Calculated properties

Task: estimate the r2SCAN meta-GGA result for Zr6CuAl [I4/mmm, tetragonal].
Answer: mean Bader basin volume (Zr) 21.0 Å³, mean Bader basin volume (Cu) 19.9 Å³ and mean Bader basin volume (Al) 22.6 Å³

Task: estimate the r2SCAN+rVV10 result for CuTa2Se6 [C2/m, monoclinic].
Answer: mean Bader basin volume (Cu) 13.9 Å³, mean Bader basin volume (Ta) 13.2 Å³ and mean Bader basin volume (Se) 26.6 Å³

Q: What does r2SCAN meta-GGA give for LaTiO3Br [C2/m, monoclinic]?
A: The mean Bader basin volume (La) is 19.6 Å³, the mean Bader basin volume (Ti) is 7.1 Å³, the mean Bader basin volume (O) is 14.5 Å³ and the mean Bader basin volume (Br) is 35.2 Å³.

Task: estimate the r2SCAN+U result for Ba2AlCr2F11 [P32, trigonal].
Answer: mean Bader basin volume (Ba) 23.8 Å³, mean Bader basin volume (Al) 3.0 Å³, mean Bader basin volume (Cr) 11.1 Å³ and mean Bader basin volume (F) 13.8 Å³

Task: estimate the r2SCAN meta-GGA result for Mg4Pd2Zn [P4/mmm, tetragonal].
Answer: mean Bader basin volume (Mg) 6.8 Å³, mean Bader basin volume (Pd) 38.3 Å³ and mean Bader basin volume (Zn) 22.9 Å³

Task: estimate the r2SCAN+U result for Mn3FeNb8O24 [P2, monoclinic].
Answer: mean Bader basin volume (Mn) 9.7 Å³, mean Bader basin volume (Fe) 9.5 Å³, mean Bader basin volume (Nb) 9.3 Å³ and mean Bader basin volume (O) 12.9 Å³

Q: What does r2SCAN meta-GGA give for Ti4Rh3Zn [P4/mmm, tetragonal]?
A: The mean Bader basin volume (Ti) is 10.3 Å³, the mean Bader basin volume (Rh) is 19.9 Å³ and the mean Bader basin volume (Zn) is 18.9 Å³.

Q: What does r2SCAN meta-GGA give for Sr8Rh3NbO16 [I-42m, tetragonal]?
A: The mean Bader basin volume (Sr) is 16.5 Å³, the mean Bader basin volume (Rh) is 10.7 Å³, the mean Bader basin volume (Nb) is 8.6 Å³ and the mean Bader basin volume (O) is 13.5 Å³.

Q: What does r2SCAN meta-GGA give for La3Ni2Al7 [R-3m, rhombohedral]?
A: The mean Bader basin volume (La) is 22.8 Å³, the mean Bader basin volume (Ni) is 22.9 Å³ and the mean Bader basin volume (Al) is 17.2 Å³.

Q: What does r2SCAN+rVV10 give for Tl2H2S [C2/m]?
A: The mean Bader basin volume (Tl) is 37.0 Å³, the mean Bader basin volume (H) is 10.5 Å³ and the mean Bader basin volume (S) is 26.4 Å³.

Task: estimate the r2SCAN meta-GGA result for ZrMn2Ni9 [P4/mmm, tetragonal].
Answer: mean Bader basin volume (Zr) 11.8 Å³, mean Bader basin volume (Mn) 10.2 Å³ and mean Bader basin volume (Ni) 12.1 Å³

Q: What does r2SCAN meta-GGA give for LaPd5Ga7 [Imm2, orthorhombic]?
A: The mean Bader basin volume (La) is 20.9 Å³, the mean Bader basin volume (Pd) is 18.1 Å³ and the mean Bader basin volume (Ga) is 15.2 Å³.